First-principles data

With r2SCAN, we obtain for the (311) surface of Ti2FeRu4RhB2 (P4/mbm) a work function Φ of 4.57 eV.
Calculations on the (001) surface of AgPtPS2 (Cmc21) with r2SCAN (remark: may be polar) yield a specific surface energy of 0.76 J m-2.
With r2SCAN, we obtain for a neutral N vacancy defect (v_N) in ZnAl2SiN4 (I-42m) (nitrogen-rich environment) a formation energy of 5.80 eV.
Calculations on the Ca-Ti-Ir compound CaTi2Ir2 (I4/mmm) with r2SCAN yield a ΔE_f of -0.79 eV atom⁻¹.
With r2SCAN, we obtain for Na2CuTaSe4 (sodium copper tantalum selenide) (Fddd) a r2SCAN-calculated ε_inf of 5.17.
Calculations on the (10-14) surface of Y2SiTe (R-3m) with the study of adsorption in HSE06+D4 (starting from r²SCAN+rVV10's structures) (remark: at this coverage) yield an adsorption energy of oxygen from HSE06 with the D4 dispersion correction of -1.33 eV and a ΔE_O* − ΔE_S* at the HSE06-D4 level of 0.782 eV.
With r²SCAN+rVV10, we obtain for LaSbO4 (P2_1/c) a ΔE_f of -2.50 eV atom⁻¹.
With r2SCAN, we obtain for the Cr-Ir compound CrIr7 (Fm-3m) a volume of 14.1 Å³/atom.
With the study of adsorption in BEEF-vdW (on RPBE's structures), we obtain for the (001) surface of LaMg3Ru (P21/m) a σ(E_ads) of OH from the BEEF-vdW ensemble of 0.34 eV, a BEEF-vdW ensemble uncertainty in the Cl adsorption energy of 0.24 eV and a σ_BEEF-vdW(ΔE_ads(Cl) − ΔE_ads(OH)) of 0.13 eV.
With r2SCAN, we obtain for Li2Pt3Si (lithium platinum silicide) (R-3m) an incompressibility of 144 GPa.
Calculations on the (1 1 -1) face of Cd15Be8PdO24 (cadmium beryllium palladium oxide) (P1) with r2SCAN yield a specific surface energy of 0.95 J m-2.
Calculations on Ag2CdGeTe2S2 (C2) with r²SCAN+rVV10 yield a volume of 26.6 Å³/atom.